crystal & system & theory & remark & (+2/0) charge transition level above the VBM of amorphous InGaZnO4 [eV] \\
\hline
near-interface oxygen vacancy in a-SiO2/a-InGaZnO4 & z = 5.6 Å into a-SiO2 (z = 0 at interface 2), bonding neighbors: 2 Si & DFT-r2SCAN & one site in one model; not converged with the cell's size; the same calculation in HSE06 missed its lab check & 1.36 \\